Within r2SCAN with HSE06's shift, amorphous Si–Mg–O (21.6 at.% Si, 17.6 at.% Mg and 60.8 at.% O) (remark: a learned potential made the glass) is found to have a calculated optical band gap (Tauc) of 5.89 eV and an index of refraction at 633 nm of 1.568.
amorphous Hf–Sc–O–N (26 at.% Hf, 11.7 at.% Sc, 48 at.% O and 14.3 at.% N) was studied in r2SCAN with HSE06's shift (remark: a learned potential made the glass), where its calculated optical band gap (Tauc) equals 3.84 eV and its index of refraction at 633 nm equals 2.267.
amorphous Nb32Pb30Si7Te31 oxide was studied in r2SCAN with HSE06's shift (remark: a learned potential made the glass), where its calculated optical band gap (Tauc) equals 3.77 eV and its index of refraction at 633 nm equals 2.181.
Within r2SCAN with HSE06's shift, amorphous Zr91Hf9 oxynitride with 29% N (remark: a learned potential made the glass) is found to have a calculated optical band gap (Tauc) of 3.42 eV and an index of refraction at 633 nm of 2.415.